| crystal | space group | case | theory | remark | specific surface energy [J m-2] |
|---|---|---|---|---|---|
| CaZnSi | No. 194 | (11-20) slab, 6.3 Å thick layer | DFT-PBEsol | - | 1.32 |
| AgHgSI | No. 19 | (010) slab, 11.3 Å thick layer | DFT-PBEsol | - | 0.12 |
| Pt4PdZn5 | No. 123 | (110) slab, 6.0 Å thick layer | hybrid DFT (HSE06) | doubtful: it includes the strain energy of another functional's geometry | 1.59 |
| Rb2PdPtO4 | Amm2 | (010) surface, 4.9 Å film | hybrid DFT (HSE06) | doubtful: it includes the strain energy of another functional's geometry | 0.14 |